Calculated properties

- Al7P4Sb3 [R3]: r2SCAN volume 23.9 Å³ per atom
- Co1 Ir1 Ni2 Si4 [#25]: PBEsol computed band gap 0.00 eV
- Cd4 S4 Se1 Zn1 [#1]: Stillinger-Weber (force field) volume 24.4 Å³ per atom
- β-O [R-3m], -2% biaxial strain in the (0001) plane: HSE06+D3 net moment 1.00 μB per atom